crystal & space group & system & theory & remark & result \\
\hline
Mg2MnNb2O8 & C2/c & - & r2SCAN+U & - & mass per unit volume 4.68 g/cm3; signed distance to the hull of all other phases (positive above) 4 meV per atom \\
V$_{3}$Se$_{4}$ (20$\bar{1}$) surface & No. 12 & - & DFT-r2SCAN & - & r²SCAN ΔE$_{ads}$(H) 0.84 eV \\
PbCuSm & No. 186 & - & DFT-r2SCAN & - & mass per unit volume 10.02 g/cm3; signed distance to the hull of all other phases (positive above) 26 meV per atom; D(E$_{F}$) 0.13 per eV per atom \\
MoVTi$_{3}$ & No. 12 & - & DFT-r2SCAN & - & bulk modulus B$_{0}$ 133 GPa \\
TaHfSc$_{2}$N$_{4}$ & No. 187 & - & DFT-r2SCAN & - & ΔE$_{f}$ -1.94 eV atom⁻¹ \\
Ga5As3Te3 & Pc & - & DFT-r2SCAN & - & mass per unit volume 5.45 g/cm3; signed distance to the hull of all other phases (positive above) 18 meV per atom; atomization energy per atom 3.10 eV atom⁻¹ \\
MgSc$_{4}$ & No. 139 & - & r2SCAN+rVV10 & - & ΔE$_{f}$ 0.01 eV atom⁻¹ \\
Hf$_{4}$C$_{3}$N (01$\bar{1}$8) surface & No. 166 & - & DFT-r2SCAN & - & vacuum work function 3.24 eV \\
Sr3Sn5 & Cmcm & interstitial Ni & DFT-r2SCAN & - & binding energy of an extra nickel atom to the host lattice -0.83 eV; excess volume of the cell with one added Ni atom over the pristine cell 24.6 Å^3; difference in total cell magnetic moment (with minus without one interstitial Ni atom) 0.00 Bohr magnetons \\
Ge$_{5}$Te$_{6}$ & No. 166 & - & r2SCAN+rVV10 & - & average volume per atom 27.0 Å3/atom \\
Al$_{4}$Rh$_{5}$Fe & No. 123 & - & DFT-r2SCAN & - & bulk modulus B$_{0}$ 216 GPa \\
Ti$_{3}$Sc$_{5}$N$_{8}$ & No. 166 & - & DFT-r2SCAN & - & magnetization M 0.00 μ_B/atom \\
Ba5In2Sb6 & Pbam & (041) surface & DFT-r2SCAN & - & r²SCAN adsorption energy E$_{ads}$ of molecularly adsorbed NH$_{3}$ -0.79 eV \\
CuGeAsS & No. 160 & - & r2SCANh & - & ΔE$_{f}$ -0.29 eV atom⁻¹ \\
Ti3Se4 & P63/m & (10-10) surface, slab: large & RPBE & - & ΔE_H (RPBE) -1.17 eV \\
Cu$_{7}$Nb$_{6}$ (20$\bar{2}$5) surface & No. 166 & - & DFT-r2SCAN & - & surface energy γ 2.24 J/m² \\
Sn$_{2}$PdLa (001) surface & No. 63 & - & DFT-r2SCAN & - & vacuum work function 3.99 eV \\
InBiO$_{3}$ & No. 161 & - & r2SCAN+rVV10 & - & magnetization M 0.00 μ_B/atom \\
GaZr4N3 & P63/mmc & interstitial F & DFT-r2SCAN & - & binding energy of an extra fluorine atom to the host lattice 3.23 eV; excess volume of the cell with one added F atom over the pristine cell 5.4 Å^3; difference in total cell magnetic moment (with minus without one interstitial F atom) 0.00 Bohr magnetons \\
TiBa$_{15}$P$_{48}$ & No. 1 & - & r2SCAN+rVV10 & - & average volume per atom 24.7 Å3/atom \\
Cu1 K1 Nd2 S4 & Cmcm & - & DFT-HSE06 & 4f levels left out & theoretical E$_{g}$ 1.88 eV \\
V$_{5}$GeSi$_{2}$ (111) surface & No. 69 & - & DFT-r2SCAN & - & vacuum work function 4.24 eV \\
ZnIn2SnO6 & R3 & - & DFT-HSE06 & - & ΔE$_{f}$ -1.58 eV atom⁻¹ \\
zeta-Cu$_{10}$Sb$_{3}$ (21$\bar{3}$0) surface & - & - & DFT-r2SCAN & - & surface energy γ 0.73 J/m² \\